Simulation summary

formula & symmetry & method & result & experiment \\
\hline
Ag2Si2O5 & P21 & r²SCAN & density 4.54 g cm⁻³; cohesive energy (E$_{coh}$) 5.28 eV per atom & - \\
C: diamond with 1 B and 1 S added, and 4 C removed, structure e8a68d & - & PBEsol & energy referenced to the starting point -0.43 eV & - \\
Al$_{34}$Ga$_{12}$In$_{2}$N$_{48}$ doped with tin & - & HSE (32% exact exchange) & excess energy over the unstrained binary constituents 31 meV per cation & - \\
Na$_{2}$TiF$_{6}$ (sodium fluorotitanate) & P$\bar{3}$1m, #162 & r²SCAN & ΔH$_{f}$ -3.45 eV per atom & - \\
LiInSe$_{2}$ (LISe) & R$\bar{3}$m, #166 & r2SCAN+rVV10 & calculated energy gap 1.25 eV & LiInSe2 (Pna21): band gap = 2.83 eV (298 K) \\
Ag/Ag(100) at 260 K and 0.02 ML/s & - & GGA-PBE & energy barrier for adatom migration on a terrace 0.434 eV; downward interlayer diffusion barrier 0.500 eV & - \\
Ca3Si4 & Immm & r2SCAN, harmonic & lowest zone-centre optical mode frequency calculated with r2SCAN (negative if imaginary) 62 cm^-1; frequency of the top phonon branch at Γ at the r2SCAN level, ignoring LO-TO splitting 444 cm^-1; lowest cell-doubling phonon frequency (r2SCAN, negative if imaginary) -102 cm^-1; max. imag. phonon freq. (r2SCAN, listed as negative, 0 if none) -102 cm^-1; maximum phonon frequency (r2SCAN) 444 cm^-1 & - \\
SiO2: α-quartz with 3 C and 1 H added, and 3 Si removed, in charge state +1, structure 1b95ac & - & PBEsol & energy referenced to the starting point -0.08 eV & - \\